r2SCAN, initial state alone gives NbMo2Al (space group Ama2) (element: Al) an average Al 2p3/2 binding energy in the initial-state approximation of 70.82 eV and a range of initial-state Al 2p3/2 binding energies across sites of 0.00 eV.